Within GGA-PBE, Cs2NaAu (R-3m) is found to have a calculated band gap of 0.00 eV.

Within DD-r2SCANH, Al2SiO4F2 (Fdd2) is found to have a calculated band gap of 10.76 eV.